First-principles data

We ran r²SCAN on HSE06 geometries on silver on a lattice site (AgC) in diamond (C) (charge 0, spin 3/2, about Td symmetry, nucleus: C with 4 C at 1.49 to 1.56 Å, 2.58 Å from the atom with the most spin, mean of 12 alike) (remark: in a test radical the isotropic part was over 25% off the all-electron value) and found that its isotropic ¹³C hyperfine coupling a is -5.24 MHz and its axial ¹³C hyperfine coupling b (A∥ = a + 2b) is 0.58 MHz.

We ran HSE on the carbon–carbon complex (CSi–CSi) in 4H-SiC (4H polytype, charge +1, spin 1/2, on the quasi-cubic site of Si and the quasi-cubic site of Si, about C1 symmetry, nucleus: C with 4 C at 1.56 to 1.67 Å, part of the defect, 1.56 Å from the atom with the most spin) and found that its isotropic ¹³C hyperfine coupling a is -24.6 MHz, its axial ¹³C hyperfine coupling b (A∥ = a + 2b) is 0.63 MHz, its net spin on the atom (in its Voronoi cell) is -0.009 electrons, its net s spin on the atom (in its PAW sphere) is -0.004 electrons and its net p spin on the atom (in its PAW sphere) is -0.015 electrons.